Computed values

## Si2GeO6 in C222
DFT-PBEsol results
remark: doubtful: the cell and its end members may not have kept one structure
ΔE_mix vs. P6222 SiO2 and P6222 GeO2: 3.111 meV atom⁻¹